W6C5 (C2/m) was studied in WC, where its heat of formation equals 0.0 eV atom⁻¹.
A nanosheet of ZrSnS4 was studied in DFT (PBEsol), where its heat of formation equals -0.9 eV atom⁻¹.
Within r2SCAN meta-GGA, Y2Fe2AlSb (Amm2) (remark: doubtful) is found to have a heat of formation of -0.4 eV atom⁻¹.
SnGeGaSb3Se8 (Pm) was studied in PET-MAD-S 1.6 (machine-learned potential) (remark: doubtful: it includes the strain energy of another functional's geometry), where its heat of formation equals -0.1 eV atom⁻¹.
Within DFT-LDA, ZnTiO3 (Imma) is found to have a heat of formation of -2.6 eV atom⁻¹. In experiments on ZnTiO3 (R-3), the formation enthalpy is -309.1 kcal/mol, or -2.681 eV/atom (298 K).
Within DFT (PBEsol), ScTaP2 (P-6m2) (P-6m2 order with 5% unlike pairs) is found to have a heat of formation of -1.1 eV atom⁻¹.
Within DFT (PBE), SrHfRu6Si4 (P6/mmm) (remark: doubtful: it includes the strain energy of another functional's geometry) is found to have a heat of formation of -0.4 eV atom⁻¹.
Within DFT-LDA, KLaSn2O6 (P4/mmm) is found to have a heat of formation of -2.5 eV atom⁻¹.
Within r²SCAN+rVV10, AlGaNAs (P1) (remark: doubtful: it includes the strain energy of another functional's geometry) is found to have a heat of formation of -0.4 eV atom⁻¹.
Within PBE+D3(BJ), LiGeNO (Pca2_1) is found to have a heat of formation of -1.2 eV atom⁻¹.
AuLiAl4 (Cccm) was studied in revPBE (remark: doubtful: it includes the strain energy of another functional's geometry), where its heat of formation equals -0.1 eV atom⁻¹.
Within DFT (PBE), Sm2Co6NiSi4 (R-3m) is found to have a heat of formation of -0.2 eV atom⁻¹.
Within LAK, Co2Cu3 (R-3m) (remark: doubtful: it includes the strain energy of another functional's geometry) is found to have a heat of formation of 0.1 eV atom⁻¹.
Within DFT (PBE), ZrSiGe2 (P3m1) is found to have a heat of formation of -0.1 eV atom⁻¹.
MgZn2S3 (P3m1) was studied in DFT (PBEsol), where its heat of formation equals -1.0 eV atom⁻¹.
InGa2BN4 (Pm) was studied in MACE-MPA-0 (machine-learned potential), where its heat of formation equals -0.2 eV atom⁻¹.
GeSi3O8 (C2) was studied in LAK (remark: doubtful: it includes the strain energy of another functional's geometry), where its heat of formation equals -2.7 eV atom⁻¹.
GeSb2Te4 (I-4m2) was studied in r2SCAN meta-GGA (remark: doubtful: it includes the strain energy of another functional's geometry), where its heat of formation equals 0.0 eV atom⁻¹. Measurements on GeSb2Te4 (phase not stated) find a formation enthalpy of -92 kJ/mol.
Within DFT (PBE), GeSn3O4 (P4/mmm) is found to have a heat of formation of -0.8 eV atom⁻¹.
Within TPSS, BiSb (Fm-3m) is found to have a heat of formation of 0.0 eV atom⁻¹.
Within PET-OMat-S (machine-learned potential), Ti2TaMoAl12 (P4/mmm) is found to have a heat of formation of -0.4 eV atom⁻¹.
LiSrGaP2 (I-4m2) was studied in DFT (PBEsol), where its heat of formation equals -0.8 eV atom⁻¹.
wurtzite BeTe (P6_3mc) was studied in SevenNet-0 (machine-learned potential), where its heat of formation equals -0.4 eV atom⁻¹.
MgGe2ZnO4 (P3m1) was studied in DFT (PBEsol), where its heat of formation equals -1.4 eV atom⁻¹.